When perovskite-phase PbTiO3 ((111) film at -2% biaxial strain, space group P1) is calculated with r²SCAN+rVV10 (remark: not checked against measurements; functionals give different space groups; one mode may be slightly unstable), the average Pb bond length is 2.685 Å, the shortest Pb bond length is 2.491 Å, the effective coordination number (ECoN) of Pb is 9.6, the max. Pb displacement from ideal site is 0.36 Å, the average Ti bond length is 1.931 Å and the shortest Ti bond length is 1.812 Å.
We ran r²SCAN+rVV10 on perovskite PbTiO3 with 1 Ti replaced by Zr in a supercell of 8 formula units (stress-free, space group P4mm) (remark: not checked against measurements; functionals give different forms of the perovskite cell) and found that its average Pb bond length is 2.631 Å, its shortest Pb bond length is 2.500 Å, its effective coordination number (ECoN) of Pb is 7.9, its max. Pb displacement from ideal site is 0.54 Å, its average Ti bond length is 1.915 Å and its shortest Ti bond length is 1.752 Å.